Calculated properties

diamond cubic Si (Fd-3m), Ir on Si's site, charge -1
functional: DFT (r2SCAN)
remark: rough, as its electronic state depends on the k-points
minimum principal value of the onsite force-constant tensor Φii of the iridium atom: 17.3 eV/Å²
on-site IFC of Ir (intermediate axis): 17.3 eV/Å²
on-site spring constant k_max of iridium in the direction of greatest stiffness: 23.0 eV/Å²